First-principles data

PBE+D3(BJ) predicts that In₃GaTe₂Se₂ (P3m1, no. 156) (+1% uniaxial strain along [1-100]) has an energy relative to the unstrained structure of 0.423 meV/atom and a uniaxial tensile stress (negative in compression) of 0.543 GPa.